Computed values

LaPt3As in P4/nmm | r2SCAN+rVV10 | net spin moment 0.00 μ_B/atom
Sc3Zr2Sb3 in P63/mcm | r²SCAN | net spin moment 0.00 μ_B/atom
MgAlBO4 in Pnma | HSE | net spin moment 0.00 μ_B/atom
Sc3Os2Tl in P4/mmm | r²SCAN | net spin moment 0.00 μ_B/atom
dysprosium barium copper oxide in Pmmm | r²SCAN (remark: 4f moments left out) | net spin moment 0.00 μ_B/atom
Ni3(O2)4 in R-3 | r²SCAN | net spin moment 0.11 μ_B/atom
ZnMoTeO6 in P21212 | r2SCAN+rVV10 | net spin moment 0.00 μ_B/atom
CsCuZrS3 in Cmcm | r2SCAN+rVV10 | net spin moment 0.00 μ_B/atom
KHg(OCN)3 in P21/c | r2SCAN+rVV10 | net spin moment 0.00 μ_B/atom
Pt4Zn3Al in I4/mmm | r²SCAN | net spin moment 0.00 μ_B/atom
Cu3Au-type La3In | r²SCAN (remark: the magnetic order is undecided) | net spin moment 0.24 μ_B/atom
InGa7O12 in P-1 | HSE | net spin moment 0.00 μ_B/atom